DFT results

We ran r2SCAN on HSE06 geometries on the ($\mathrm{V_{O}}$–$\mathrm{Nb_{Hf}}$) defect complex in monoclinic hafnia [P2$_{1}$/c] (charge +2, spin 1/2, on the O site with 3 Hf at a mean 2.08 Å, about C1 symmetry, nucleus: Hf with 6 O at 2.02 to 2.21 Å, 3.47 Å from the atom with the most spin) (remark: hardly checked against measurements for such a metal; the isotropic part lacks core polarization) and found that its isotropic component of the ¹⁷⁷Hf hyperfine tensor is 23.5 MHz and its dipolar ¹⁷⁷Hf hyperfine coupling constant T (A∥ = a$_{iso}$ + 2T) is 5.92 MHz.